Calculated properties

rev-vdW-DF2 run on van der Waals heterostructure of monolayer MoSe2 on polar monolayer Ga2Se3 (α-In2Se3 structure), (2×2)/(√3×√3)R30° supercell, polar layer strained to match, polarization pointing toward MoSe2 on its tetrahedral side (remark: not checked against measurements) finished: Eb = 15.49 meV Å⁻², perpendicular distance between facing atomic planes of neighbouring layers = 3.470 Å, change in electrostatic potential from the vacuum below to the vacuum above = 1.030 V
DFT (LDA) run on 3-monolayer-thick WSe2 film stacked AbA/BcB/CbC from bottom to top, bottom-up stacking notation, uppercase anions (remark: not checked against measurements; the LDA lacks long-range dispersion) finished: binding energy per interface between layers = 12.99 meV Å⁻²
DFT (LDA) run on a stack of MoSe2, WSe2 and WSe2 (bottom to top) in AbA BaB CbC stacking, sites lettered from the bottom, anions in capitals, strained to a common lattice (remark: not checked against measurements; the LDA lacks long-range dispersion) finished: binding energy per interface between layers = 13.00 meV Å⁻²
DFT (LDA) run on stack of α-In2Se3-type Ga2Se3 (fourfold side up), α-In2Se3-type Ga2Se3 (fourfold side down) and α-In2Se3-type Ga2Se3 (fourfold side up) (bottom to top) in AcBbA BcCaB CbAaC stacking, bottom-up stacking notation, uppercase anions (remark: not checked against measurements; the LDA lacks long-range dispersion) finished: binding energy per interface between layers = 9.85 meV Å⁻²